Simulation summary

Compound	Symmetry	System	Method	Remark	Result
baddeleyite-type hafnia	-	Nb atom occupying a Hf lattice site neighboring H in an interstitial position (Nb<sub>Hf</sub>–H<sub>i</sub>), total magnetic moment 1 μB for q = -1 and 2 μB for q = -2, metastable configuration at q = -1	HISS	the pair isn't bound at some charges; such values missed their lab check	vertical emission energy for radiative capture of an electron by the defect in charge state -1 0.26 eV; vertical optical ionization energy, electron to the conduction band, initial charge state -2 2.38 eV
gallium(III) arsenide	-	Be atom occupying a Ga lattice site neighboring a vacant As site (BeGa–VAs), spin magnetic moments of 0 and 1 μB in charge states +2 and +1, respectively	HSE06	one charge is never the lowest (negative U); such energies were too low in their lab check	vertical emission energy for radiative capture of an electron by the defect in charge state +2 0.46 eV; vertical optical ionization energy, electron to the conduction band, initial charge state +1 1.32 eV; vertical optical transition energy for hole ionization at q = +2 0.89 eV
4H-silicon carbide	No. 186	Ge atom occupying a Si lattice site neighboring a vacant Si site (GeSi–VSi), both on k sites of Si, spin moment 2 μB in charge state -2 and 1 μB in charge state -3	HSE06	the spin is unsure; the pair isn't bound at some charges; such energies were too low in their lab check	vertical emission energy for radiative capture of an electron by the defect in charge state -2 0.11 eV; vertical optical ionization energy, electron to the conduction band, initial charge state -3 0.79 eV; E<sub>em</sub> for hole capture at q = -3 (vertical, if radiative) 2.35 eV; vertical optical transition energy for hole ionization at q = -2 3.03 eV
β-gallium(III) oxide	-	Be atom occupying a Ga lattice site neighboring a vacant O site (BeGa–VO), Ga site with 4 O neighbours at a mean 1.84 Å and O site with 3 Ga neighbours at a mean 1.91 Å, magnetic moment 1 μ_B at q = 0 and 0 μ_B at q = -1, metastable configuration at q = -1	HSE06	one charge is never the lowest (negative U); the host also self-traps holes; such energies were too low in their lab check	E<sub>em</sub> for hole capture at q = -1 (vertical, if radiative) 1.87 eV
anatase titania	-	N atom occupying an O lattice site (NO), total magnetic moment 0 μB for q = +1 and 1 μB for q = 0, metastable configuration at q = +1	DD-r2SCAN	one charge is never the lowest (negative U); a lower electronic state was found; such values missed their lab check	vertical emission energy for radiative capture of an electron by the defect in charge state +1 2.34 eV
HfZrO4	Pc	W on Hf's site next to interstitial H, net spin 2 μB at charge -1 and 1 μB at charge -2, in a metastable form at charge -2	DD-r2SCAN	the host also self-traps holes; such values missed their lab check	E<sub>em</sub> for hole capture at q = -2 (vertical, if radiative) 3.94 eV
bixbyite yttrium oxide	-	manganese dopant on an yttrium site, on Y bonded to 6 O at 2.28 Å on average, magnetization 4 μB per cell at charge 0 and 5 μB per cell at charge -1	HSE06	the host also self-traps holes; such energies were too low in their lab check	E<sub>em</sub> for hole capture at q = -1 (vertical, if radiative) 1.05 eV; vertical optical transition energy for hole ionization at q = 0 4.54 eV
wurtzite AlN	P63mc	W on Al's site, net spin 0 μB at charge +3 and 1 μB at charge +2	DD-r2SCAN	such values missed their lab check	vertical emission energy for radiative capture of an electron by the defect in charge state +3 3.78 eV; vertical optical ionization energy, electron to the conduction band, initial charge state +2 5.49 eV; E<sub>em</sub> for hole capture at q = +2 (vertical, if radiative) 1.16 eV; vertical optical transition energy for hole ionization at q = +3 2.87 eV
IGZO	No. 10	Mg atom occupying a Zn lattice site neighboring a vacant Zn site (MgZn–VZn), ordered-cation model, N↑ − N↓ equivalent to 1 μB at q = +1 and 0 μB at q = 0	r²SCAN	one charge is never the lowest (negative U); the spin is unsure; such energies were too low in their lab check	vertical emission energy for radiative capture of an electron by the defect in charge state +1 0.17 eV; vertical optical transition energy for hole ionization at q = +1 1.62 eV
β-Si3N4	P63/m	C on Si's site next to Hf on Si's site, net spin 1 μB at charge +1 and 0 μB at charge 0, in a metastable form at charge 0	DD-r2SCAN	such values missed their lab check	vertical emission energy for radiative capture of an electron by the defect in charge state +1 4.22 eV; vertical optical ionization energy, electron to the conduction band, initial charge state 0 6.28 eV; E<sub>em</sub> for hole capture at q = 0 (vertical, if radiative) 0.67 eV; vertical optical transition energy for hole ionization at q = +1 2.73 eV
carbon	No. 227	substitutional S neighboring H in an interstitial position (S<sub>C</sub>–H<sub>i</sub>), spin magnetic moments of 0 and 1 μB in charge states +1 and 0, respectively	DD-r2SCAN	such values missed their lab check	vertical emission energy for radiative capture of an electron by the defect in charge state +1 1.05 eV; vertical optical ionization energy, electron to the conduction band, initial charge state 0 2.01 eV; E<sub>em</sub> for hole capture at q = 0 (vertical, if radiative) 3.57 eV; vertical optical transition energy for hole ionization at q = +1 4.54 eV
zinc telluride	-	vacant Te site (VTe), spin magnetic moments of 0 and 1 μB in charge states +2 and +1, respectively	HSE06	one charge is never the lowest (negative U); such energies were too low in their lab check	vertical emission energy for radiative capture of an electron by the defect in charge state +2 0.09 eV; vertical optical ionization energy, electron to the conduction band, initial charge state +1 1.66 eV; E<sub>em</sub> for hole capture at q = +1 (vertical, if radiative) 0.59 eV; vertical optical transition energy for hole ionization at q = +2 2.16 eV